When inverse perovskite LiBaF3(110) (another cut of the same face) is calculated with r2SCAN+rVV10 (remark: may be polar), the E_surf is 3.02 J/m^2.